Computed values

MnF2(OH)(H2O)⁻ (aq) (distorted tetrahedral, sextet) was studied in ωB97M-V/SMD//B3LYP-D4 with no outer waters, where its Wiberg bond order from Mn to F equals 0.27, its Wiberg bond order from Mn to hydroxide equals 0.34 and its Wiberg bond order from Mn to water equals 0.14.